Computed values

With r2SCAN+rVV10, we obtain for polar orthorhombic Hf0.5Zr0.5O2 (space group 29) with cation-site Sc at 6.25% and compensating O vacancies on 1.56% of the O sublattice ((001)-oriented film at -3% biaxial strain, single Hf15Zr15Sc2O63 special quasirandom structure) an effective coordination number of scandium of 6.2, an average bond length of Sc of 2.109 Å, an effective coordination number of hafnium of 6.7, an average bond length of Hf of 2.105 Å, an effective coordination number of zirconium of 6.7 and an average bond length of Zr of 2.118 Å.